HSE06 predicts that CrN3TiZr (space group I4mm) (remark: doubtful: it includes the strain energy of another functional's geometry) has a formation energy per atom of -1.38 eV per atom.